a shorted capacitor of polar (Pca21) Hf0.5Zr0.5O2 (111) between Rh(111) electrodes (6 cation planes thick, ordered alloy, fcc Rh strained to fit the film, abrupt single-domain model, polarization counted from cubic fluorite, with 1/2 O removed for each outermost cation at its top interface) was studied in PBEsol on r2SCAN+rVV10 geometries (remark: not checked against measurements; such voltages were far off in lab checks, mostly with the wrong sign), where its built-in bias V$_{bi}$ (TE minus BE electron barrier, D = 0) equals -0.21 V.
Within RPBE on r2SCAN+rVV10 geometries, an MFM capacitor at V = 0 (film: Pca21 ZrO$_2$ (111), both electrodes: Ru (0001)) (6 cation planes thick, hcp Ru strained to fit the film, abrupt single-domain model, polarization counted from cubic fluorite, with 1/2 O added and 1/2 H added for each outermost cation at its top interface) (remark: not checked against measurements; such voltages were far off in lab checks, mostly with the wrong sign) is found to have a built-in bias V$_{bi}$ (TE minus BE electron barrier, D = 0) of 0.26 V.
Within RPBE on r2SCAN+rVV10 geometries, a shorted parallel-plate capacitor made of (0001)-oriented WZ Al$_{0.67}$Sc$_{0.33}$N and (111)-oriented, titanium-terminated TiN electrodes (8 cation planes thick, ordered alloy with zigzag chains of the rarer cation, rock-salt TiN strained to fit the film, single domain, with In in place of all the outermost cations at its top interface) (remark: not checked against measurements; the electrode is strained by up to 5.6%; an interface reacted; such voltages were far off in lab checks, mostly with the wrong sign) is found to have a built-in bias V$_{bi}$ (TE minus BE electron barrier, D = 0) of 0.39 V.
Within RPBE on r2SCAN+rVV10 geometries, a RuAl(110)/FE-Hf$_{0.5}$Zr$_{0.5}$O$_2$(001) (Pca2_1)/RuAl(110) junction at zero bias (short circuit) (8 cation planes thick, ordered alloy, CsCl-type RuAl strained to fit the film, abrupt single-domain model, polarization counted from cubic fluorite, with 1/2 O removed and 1/2 F added for each outermost cation at its top interface) (remark: not checked against measurements; such voltages were far off in lab checks, mostly with the wrong sign) is found to have a built-in bias V$_{bi}$ (TE minus BE electron barrier, D = 0) of 0.17 V.
a wurtzite Al$_{0.67}$Sc$_{0.33}$N(0001) capacitor with short-circuited Mo(110) electrodes (8 cation planes thick, ordered alloy with zigzag chains of the rarer cation, bcc Mo strained to fit the film, single domain, with In in place of all the outermost cations at its top interface) was studied in PBEsol on r2SCAN+rVV10 geometries (remark: not checked against measurements; an interface reacted; such voltages were far off in lab checks, mostly with the wrong sign), where its built-in bias V$_{bi}$ (TE minus BE electron barrier, D = 0) equals 0.15 V.
Within PBEsol on r2SCAN+rVV10 geometries, a wurtzite Al$_{0.67}$Sc$_{0.33}$N(0001) capacitor with short-circuited Pt(111) electrodes (8 cation planes thick, ordered alloy with zigzag chains of the rarer cation, fcc Pt strained to fit the film, single domain, with 1/3 F added for each outermost cation at its top interface) (remark: not checked against measurements; an interface reacted; such voltages were far off in lab checks, mostly with the wrong sign) is found to have a built-in bias V$_{bi}$ (TE minus BE electron barrier, D = 0) of -0.43 V.